AgCuSc2O4 in P-6m2 by DFT (r2SCAN) -> average phonon frequency of the Ag atoms 108 cm-1, average phonon frequency of the Cu atoms 155 cm-1, average phonon frequency of the Sc atoms 273 cm-1, average phonon frequency of the O atoms 446 cm-1
rock-salt MnN in Fm-3m by DFT (r2SCAN) -> average phonon frequency of the Mn atoms 228 cm-1, average phonon frequency of the N atoms 415 cm-1
Ba3LaInSe6 in R-3c by r2SCAN+rVV10 -> average phonon frequency of the Ba atoms 82 cm-1, average phonon frequency of the La atoms 110 cm-1, average phonon frequency of the In atoms 113 cm-1, average phonon frequency of the Se atoms 122 cm-1
Ca3PtO6 in R-3 by DFT (r2SCAN) -> average phonon frequency of the Ca atoms 221 cm-1, average phonon frequency of the Pt atoms 196 cm-1, average phonon frequency of the O atoms 399 cm-1
V3O2F5 in Immm by r2SCAN+U -> average phonon frequency of the V atoms 297 cm-1, average phonon frequency of the O atoms 479 cm-1, average phonon frequency of the F atoms 318 cm-1
NH4FeBr3 in P1 by r2SCAN+U+rVV10 -> average phonon frequency of the N atoms 586 cm-1, average phonon frequency of the H atoms 1682 cm-1, average phonon frequency of the Fe atoms 147 cm-1, average phonon frequency of the Br atoms 99 cm-1
(NH4)2SrFe(CN)6·2H2O in C2/c by r2SCAN+rVV10 -> average phonon frequency of the Sr atoms 128 cm-1, average phonon frequency of the Fe atoms 355 cm-1, average phonon frequency of the C atoms 740 cm-1, average phonon frequency of the O atoms 340 cm-1, average phonon frequency of the N atoms 542 cm-1, average phonon frequency of the H atoms 1691 cm-1
AlCl4 in C2/m by r2SCAN+rVV10 -> average phonon frequency of the Al atoms 309 cm-1, average phonon frequency of the Cl atoms 187 cm-1
Ba4Zr3O10 in I4/mmm by DFT (r2SCAN) -> average phonon frequency of the Ba atoms 98 cm-1, average phonon frequency of the Zr atoms 232 cm-1, average phonon frequency of the O atoms 348 cm-1
Ba4MnGa2S6F4 in Cmce by DFT (r2SCAN) -> average phonon frequency of the Ba atoms 98 cm-1, average phonon frequency of the Mn atoms 123 cm-1, average phonon frequency of the Ga atoms 186 cm-1, average phonon frequency of the S atoms 226 cm-1, average phonon frequency of the F atoms 221 cm-1
HfTeSe in C2/m by r2SCAN+rVV10 -> average phonon frequency of the Hf atoms 103 cm-1, average phonon frequency of the Te atoms 113 cm-1, average phonon frequency of the Se atoms 155 cm-1
NaLi2Sb in Fm-3m by DFT (r2SCAN) -> average phonon frequency of the Na atoms 144 cm-1, average phonon frequency of the Li atoms 284 cm-1, average phonon frequency of the Sb atoms 93 cm-1
AgTeO4 in P21/c by DFT (r2SCAN) -> average phonon frequency of the Ag atoms 146 cm-1, average phonon frequency of the Te atoms 243 cm-1, average phonon frequency of the O atoms 436 cm-1
L12 NbRu3 by DFT (r2SCAN) -> average phonon frequency of the Nb atoms 150 cm-1, average phonon frequency of the Ru atoms 155 cm-1
Ga5P3Te3 in Pmm2 by r2SCAN+rVV10 -> average phonon frequency of the Ga atoms 171 cm-1, average phonon frequency of the P atoms 306 cm-1, average phonon frequency of the Te atoms 111 cm-1
Sr8RhSi2O14 in C2 by DFT (r2SCAN) -> average phonon frequency of the Sr atoms 140 cm-1, average phonon frequency of the Rh atoms 251 cm-1, average phonon frequency of the Si atoms 592 cm-1, average phonon frequency of the O atoms 407 cm-1
KAgP2O6 in P21/c by DFT (r2SCAN) -> average phonon frequency of the K atoms 117 cm-1, average phonon frequency of the Ag atoms 77 cm-1, average phonon frequency of the P atoms 625 cm-1, average phonon frequency of the O atoms 509 cm-1
Na5Tm4Si4O16F in I-4 by DFT (r2SCAN) -> average phonon frequency of the Na atoms 182 cm-1, average phonon frequency of the Tm atoms 140 cm-1, average phonon frequency of the Si atoms 605 cm-1, average phonon frequency of the O atoms 477 cm-1, average phonon frequency of the F atoms 273 cm-1
Ba4FeRuO8 in Cmmm by r2SCAN+U -> average phonon frequency of the Ba atoms 110 cm-1, average phonon frequency of the Fe atoms 221 cm-1, average phonon frequency of the Ru atoms 260 cm-1, average phonon frequency of the O atoms 355 cm-1
Y4Te2SeS4 in C2/m by r2SCAN+rVV10 -> average phonon frequency of the Y atoms 143 cm-1, average phonon frequency of the Te atoms 97 cm-1, average phonon frequency of the Se atoms 110 cm-1, average phonon frequency of the S atoms 245 cm-1
Te3SeO8 in P-1 by r2SCAN+rVV10 -> average phonon frequency of the Te atoms 175 cm-1, average phonon frequency of the Se atoms 250 cm-1, average phonon frequency of the O atoms 405 cm-1
Ti2GaC MAX phase in P63/mmc by DFT (r2SCAN) -> average phonon frequency of the Ti atoms 287 cm-1, average phonon frequency of the Ga atoms 132 cm-1, average phonon frequency of the C atoms 606 cm-1
Ba2CaAl2P4 in C2/m by r2SCAN+rVV10 -> average phonon frequency of the Ba atoms 82 cm-1, average phonon frequency of the Ca atoms 187 cm-1, average phonon frequency of the Al atoms 284 cm-1, average phonon frequency of the P atoms 244 cm-1
AuCrSe4 in P2/m by DFT (r2SCAN) -> average phonon frequency 158 cm-1, Debye temp. (from avg. phonon frequency) 303 K, widest gap in the phonon density of states 16 cm-1, ZPE 29.4 meV/atom, heat capacity per unit mass at constant volume and 298 K 0.250 J g⁻¹ K⁻¹